First-principles data

## gas-phase dissociative electron attachment e⁻ + LaEtCl2 → LaEtCl + Cl⁻
ωB97M-V//ωB97X-D3(BJ) results
remark: not checked against measurements
thermochemical threshold at 0 K: 1.89 eV